K₂RbP (Fm3̄m, cubic), temperature: 600, doping: 21
functional: scattering in proportion to the density of states in r2SCAN with spin-orbit coupling
Seebeck coefficient α with DOS-proportional scattering at a p-type doping level of 10²¹ cm⁻³ and 600 K: 208 μV K⁻¹